First-principles data

formula	symmetry	functional	computed band gap E$_{g}$ [eV]
rhombohedral SrSc$_{2}$HfO$_{6}$	R$\bar{3}$	LAK	4.92
rhombohedral BAl$_{3}$PSb$_{3}$	R3m	HSE06	0.00